First-principles data

Cl_Si substitutional defect at the coincidence interface formed by the Si-terminated (111) surfaces of CoSi$_2$ and zinc-blende SiC, one impurity atom per 1.10 nm², near-coincidence match of 9:13 surface cells, in-plane rotation 13.9°, misfit accommodated by straining SiC 1.5% and 1.5%
functional: RPBE
remark: not checked against measurements; an idealized interface, with no sites tried inside the SiC
segregation energy at the most stable site, relative to a substitutional site in bulk CoSi$_2$ (negative = favorable segregation): -1.43 eV

S substituting for Si at the coincidence interface of Si-terminated CoSi2(111) with bcc Ta(110), substituting on the most compressed Si site, one solute atom per 1.22 nm², matched at 5:8 surface cells, rotated by 24.7°, Ta strained by 0.5% and -1.5%
functional: DFT-r2SCAN
remark: not checked against measurements; an idealized interface, with no sites tried inside the Ta
energy change on moving the solute from a substitutional site in bulk CoSi$_2$ to the segregation site: 0.30 eV